First-principles data

We ran LAK on r²SCAN geometries on an O atom (bonded to 2 Ga and 1 Zn; 2.88 Å from the defect) at an O vacancy holding one H (charge +1; as H on metal; the missing O was bonded to 1 Ga and 2 Zn; nearest metals Zn at 2.1 Å, Ga at 2.2 Å, Zn at 2.5 Å, Zn at 3.3 Å and Ga at 3.8 Å) in low-density amorphous InGaZnO<sub>4</sub> (5.53 g/cm³) (remark: such values missed their lab check; a learned potential made the glass; includes a lasting rearrangement of the glass) and found that its nuclear quadrupole coupling constant C_Q of ¹⁷O is 4.99 MHz.
We ran vdW-DF2 on nitrogen atom bound to the bare ruthenium(0001) surface (coverage 0.99 per nm²) (remark: the same calculation in r2SCAN+rVV10 missed its lab check) and found that its adsorption energy E<sub>ads</sub> (negative = exothermic) is -5.89 eV and its energy of adsorption from half an isolated N<sub>2</sub> molecule is -0.77 eV.